[DFT-r2SCAN] B6O (R-3m): highest vibration at Γ, without the longitudinal shift = 1155 cm⁻¹, frequency of the strongest Raman line above 50 cm⁻¹ = 1155 cm⁻¹, scattering efficiency of the strongest Raman line above 50 cm⁻¹ = 282.2 10⁻⁹ per cm and steradian, share of the strongest Raman line in the spectrum's area = 44 %, scattering efficiency of all the Raman lines above 50 cm⁻¹, longitudinal ones aside = 642.8 10⁻⁹ per cm and steradian